{"formula": "SiO2", "sg": "I-42d", "xc": "r2SCAN meta-GGA", "Fröhlich effective mass for holes [mₑ]": 4.1, "electron Fröhlich mass [mₑ]": 0.55}
{"formula": "Y₃CuGeSe₇", "sg": "P6₃", "xc": "r2SCAN meta-GGA", "Fröhlich effective mass for holes [mₑ]": 0.89, "electron Fröhlich mass [mₑ]": 0.48}